Calculated properties

| Compound | Space group | Theory | K0 [GPa] |
|---|---|---|---|
| TaNb5C3S6 | Cm | r2SCAN+D3(BJ) | 77 |